Computed values

With ωB97X-D3(BJ), we obtain for gaseous Ge(allyl)2⁺ (doublet, cation of: bis(allyl)germanium) a distance from the Ge centre to the nearest ligand C atom of 2.060 Å, a maximum Ge–C distance (central atom to ligand) of 3.610 Å and an allyl-Ge-allyl angle of 90 degrees. With ωB97X-D3(BJ), we obtain for gaseous GeMe3(OiPr) (name: isopropoxytrimethylgermane) a distance from the Ge centre to the nearest ligand C atom of 1.938 Å, a maximum Ge–C distance (central atom to ligand) of 1.949 Å, a Ge-O internuclear distance of 1.791 Å, a min ∠C-Ge-C of 111 degrees, a ∠(C–Ge–C)_max of 112 degrees and a min ∠C-Ge-O of 104 degrees. Calculations on gaseous GeCp(OH)⁺ (doublet, rearranged, cation of: (cyclopentadienyl)(hydroxo)germanium) with ωB97X-D3(BJ) yield a shortest germanium–carbon distance of 2.278 Å and a Ge-O internuclear distance of 1.751 Å. Calculations on gaseous GeMe2(iPr)⁺ (singlet, cation of: isopropyldimethylgermanium) with ωB97X-D3(BJ) yield a distance from the Ge centre to the nearest ligand C atom of 1.911 Å, a maximum Ge–C distance (central atom to ligand) of 1.928 Å, a min ∠C-Ge-C of 119 degrees and a ∠(C–Ge–C)_max of 121 degrees. Calculations on gaseous Ge(allyl)Me3 (name: (allyl)trimethylgermane) with ωB97X-D3(BJ) yield a distance from the Ge centre to the nearest ligand C atom of 1.953 Å, a maximum Ge–C distance (central atom to ligand) of 3.754 Å, a bond angle ∠(C–Ge–C) of 110 degrees, a smallest C-Ge-allyl angle of 90 degrees and a largest C-Ge-allyl angle of 135 degrees. With ωB97X-D3(BJ), we obtain for gaseous GeMe3(NCO)⁺ (doublet, cation of: (isocyanato)trimethylgermane) a distance from the Ge centre to the nearest ligand C atom of 1.918 Å, a maximum Ge–C distance (central atom to ligand) of 2.274 Å, a Ge-N internuclear distance of 1.783 Å, a min ∠C-Ge-C of 100 degrees, a ∠(C–Ge–C)_max of 126 degrees and a min ∠C-Ge-N of 96 degrees. With ωB97X-D3(BJ), we obtain for gaseous GeMe3(tBu) (name: (tert-butyl)trimethylgermane) a distance from the Ge centre to the nearest ligand C atom of 1.956 Å, a maximum Ge–C distance (central atom to ligand) of 1.976 Å, a min ∠C-Ge-C of 109 degrees and a ∠(C–Ge–C)_max of 110 degrees.